Computed values

| crystal | space group | case | method | remark | formation energy from the elements [eV/atom] | experiment |
|---|---|---|---|---|---|---|
| monoclinic Co2Ru2GeSi3 | Pm | - | DFT (PBE) | doubtful: it includes the strain energy of another functional's geometry | -0.4 | - |
| trigonal ScCu2GaO4 | P-3m1 | - | MACE-MPA-0 (machine-learned potential) | - | -2.0 | - |
| tetragonal ordered Sn0.5Ge0.5Te | P4/mmm | - | DFT (PBEsol) | - | -0.2 | - |
| hexagonal HfSiC2 | P6_3mc | - | DFT (PBE) | - | -0.1 | - |
| rhombohedral GST124 | R3m | - | r2SCAN+rVV10 | - | -0.1 | GeSb2Te4 (phase not stated): formation enthalpy = -92 kJ/mol |
| tetragonal ThPb2 | P4/nmm | - | PET-OMat-S (machine-learned potential) | - | -0.2 | - |
| orthorhombic Pb3Sn5 | C222 | - | MS2 | doubtful: it includes the strain energy of another functional's geometry | 0.0 | - |
| rhombohedral InGaSSe | R3m | - | PBE+D3(BJ) | - | -0.5 | - |
| TiPt3Se4Te4 | P3m1 | - | DFT-LDA | doubtful: it includes the strain energy of another functional's geometry | -0.4 | - |
| tetragonal copper indium oxide | P4mm | - | DFT (r2SCAN) | doubtful: it includes the strain energy of another functional's geometry | -0.8 | - |
| rhombohedral YLuO3 | R3c | - | DFT (PBEsol) | - | -3.6 | - |
| LiAgTaNbO6 | R3 | - | DFT (PBEsol) | - | -2.3 | - |
| rhombohedral Bi2CrFeO6 | R3 | - | vdW-DF-cx | not the ground state; doubtful: it includes the strain energy of another functional's geometry | -1.5 | - |
| trigonal Sc2Ge2S5 | P-3m1 | - | rVV10 | - | -1.3 | - |
| rhombohedral InGaAl2O6 | R3 | - | RPBE | doubtful: it includes the strain energy of another functional's geometry | -2.1 | - |
| CaLa2ZrO6 | P21/c | - | DFT (PBE) | doubtful: it includes the strain energy of another functional's geometry | -3.4 | - |
| tetragonal zirconium dioxide | P4_2/nmc | - | DFT (PBE) | - | -3.4 | ZrO2 (monoclinic, P21/c): formation enthalpy = -1100.6 kJ/mol (298 K) |
| Ta6PtPd | P4/mmm | - | PET-OMat-S (machine-learned potential) | - | -0.2 | - |
| rhombohedral CaLaSn2O6 | R32 | - | DFT (PBE) | - | -2.3 | - |
| trigonal MnZnPI | P3m1 | - | PET-OMat-S (machine-learned potential) | not the ground state | -0.1 | - |
| InGa3Al2P6 | Pm | - | DFT (PBEsol) | doubtful: it includes the strain energy of another functional's geometry | -0.4 | - |
| VMoN2 | P-6m2 | - | RPBE | doubtful: it includes the strain energy of another functional's geometry | -0.7 | - |
| tetragonal La6AlSn | P4/mmm | - | DFT (PBE) | - | -0.3 | - |
| cubic BaAg4La | F-43m | - | PET-MAD-S 1.6 (machine-learned potential) | - | -0.2 | - |
| InGaAl8P10 | Cm | - | PET-MAD-S 1.6 (machine-learned potential) | - | -0.7 | - |
| MgZnGe2O6 | R3 | - | DFT-LDA | - | -2.2 | - |
| GeSiO4 | C2221 | - | DFT (r2SCAN) | doubtful: it includes the strain energy of another functional's geometry | -2.4 | - |
| orthorhombic GeSiCSn | Pmm2 | - | DFT (r2SCAN) | - | 0.5 | - |
| monoclinic Sb4N3F3 | C2/m | - | DFT (r2SCAN) | doubtful: it includes the strain energy of another functional's geometry | -0.6 | - |
| tungsten disulphide | - | free-standing 2D crystal | PET-OMAD-S (machine-learned potential) | - | -0.7 | - |
| IrPtAu2 | P-6m2 | - | MACE-MPA-0 (machine-learned potential) | - | 0.2 | - |
| monoclinic NaCrNbS4 | P2/m | - | DFT (PBE) | - | -1.0 | - |